First-principles data

* TbIrGe (space group Pnma, orthorhombic), 193Ir Mössbauer spectroscopy: DFT (r2SCAN) Mössbauer quadrupole splitting of iridium 2.40 mm/s, EFG V<sub>zz</sub> (Ir) 13.9 ×10²¹ V/m², iridium electric field gradient (EFG) asymmetry parameter 0.86
* Mn2CoRh (space group Imm2): r2SCAN + spin-orbit coupling anisotropy constant K 0.93 MJ/m³, anisotropy energy E<sub>ani</sub> 0.10 meV per magnetic atom
* CaIrPdSn<sub>2</sub> (space group P4/nmm, tetragonal): DFT (r2SCAN) EFG V<sub>zz</sub> (Ir) -1.89 ×10²¹ V/m², iridium electric field gradient (EFG) asymmetry parameter 0.00
* Ta3IrN (space group Cmcm): DFT (r2SCAN) EFG V<sub>zz</sub> (Ir) 32.6 ×10²¹ V/m², iridium electric field gradient (EFG) asymmetry parameter 0.42, size of the Ir NMR quadrupolar coupling C<sub>Q</sub> 643 MHz, max. NQR freq. (Ir) 330 MHz